Computed values

formula	case	functional	remark	result
a-In-Ga-Zn-O (In:Ga:Zn = 10:1:1) containing an O_i defect	peroxide configuration when the defect charge is 0, one O coordinated by Zn (2.10 Å) and In (2.28 Å), the other by three In (2.18, 2.19, 2.37 Å)	HSE06 (relaxed in HSE06)	a learned potential made the glass; not checked against measurements, and a related check on crystals missed; the RPA puts such levels lower in energy; one site in one model; includes a lasting rearrangement of the glass	(0/2−) CTL below the CBM 0.48 eV
+2 charged peroxide defect (self-trapped holes) in melt-quenched amorphous InGaZnO₄ (3 K/ps)	on atoms within a few Å of an O site at the top of the valence band, originally bonded to Ga at 1.86 Å, Zn at 1.88 Å, In at 2.10 Å, Zn at 2.15 Å	r²SCAN	a learned potential made the glass; not checked against measurements, and a related check on crystals missed; one site in one model	(2+/0) CTL below the CBM 1.30 eV; (2+/0) CTL above the VBM 0.17 eV
F-for-O substitution in amorphous In-Zn oxide with 5 In to every 1 Zn	3-fold O site, pre-defect bonds to In of 2.10/2.11/2.15 Å	HSE	a learned potential made the glass; not checked against measurements; one site in one model; may include the glass's own relaxation; the ion has left its site, so it's more like an interstitial near a neutral vacancy; in a larger cell the conduction band may take its electrons	(+/−) CTL below the CBM -1.30 eV
(O₂)_i in amorphous In–Ga–Zn–O (In:Ga:Zn = 1:4:1)	at a site beside a void where it rests at charge 0 as a triplet O2 molecule, with O bonded to Zn at 2.37 Å, and O bonded to Zn at 2.50 Å	HSE	a learned potential made the glass; not checked against measurements, and a related check on crystals missed; one site in one model	(0/2−) CTL below the CBM 0.64 eV; (0/−) CTL below the CBM 1.00 eV; (−/2−) CTL below the CBM 0.29 eV
an O vacancy holding one H in amorphous Ga-Zn oxide (Ga:Zn = 1:5)	mean over sites	HSE06 (relaxed in HSE06)	a learned potential made the glass; not checked against measurements; the RPA puts such levels lower in energy; some of its traps are shallow in r2SCAN, and may ionise in a larger cell	(+/−) CTL below the CBM -0.54 eV; E_CBM − ε(+1/-1), with any energy-lowering hop made in each charge state -0.61 eV
substitutional I on the N site (I_N) in freestanding monolayer h-BN	-	dielectric-dependent range-separated hybrid r2SCAN	the conduction band edge is a weakly bound state; such values missed their lab check	(2+/+) CTL below the CBM 7.15 eV; (+/0) CTL below the CBM 6.20 eV; (0/−) CTL below the CBM 1.22 eV
interstitial O in amorphous In-Ga-Zn oxide (In:Ga:Zn = 3:2:1)	at a site where it rests at charge 0 as a peroxide ion, with O bonded to In at 2.13 Å, In at 2.27 Å, and O bonded to In at 2.23 Å, In at 2.25 Å, In at 2.34 Å	r²SCAN	a learned potential made the glass; not checked against measurements, and a related check on crystals missed; the RPA puts such levels lower in energy; one site in one model	(0/2−) CTL below the CBM 0.83 eV
a-In-Ga-Zn-O (In:Ga:Zn = 1:2:1) containing an O_i defect	site that forms a peroxide in charge state 0, with one O bonded to Ga at 1.91 and 2.11 Å and the other to Ga at 1.95 Å and Zn at 2.03 Å	HISS	a learned potential made the glass; not checked against measurements, and a related check on crystals missed; one site in one model; includes a lasting rearrangement of the glass	(0/2−) CTL below the CBM 1.27 eV; (0/2−) CTL above the VBM 2.31 eV
+2 charged peroxide defect (self-trapped holes) in amorphous indium gallium zinc oxide (In:Ga:Zn = 1:3:2)	residing within a few Å of an O atom with states at the top of the valence band, original first shell: Ga at 1.91 Å, Zn at 1.94 Å, In at 2.02 Å	HISS	a learned potential made the glass; not checked against measurements, and a related check on crystals missed; one site in one model	(2+/0) CTL below the CBM 2.86 eV; (2+/0) CTL above the VBM 0.82 eV
N on O's site in amorphous In-Ga-Zn oxide (In:Ga:Zn = 5:1:6)	at an O site originally bonded to In at 1.99 Å, In at 2.19 Å, In at 2.20 Å, In at 2.24 Å	HISS	a learned potential made the glass; not checked against measurements, and a related check on crystals missed; a single hole may be bound too weakly; one site in one model	(+/0) CTL below the CBM 0.98 eV; (0/−) CTL below the CBM 1.86 eV; (+/0) CTL above the VBM 1.97 eV; (0/−) CTL above the VBM 1.08 eV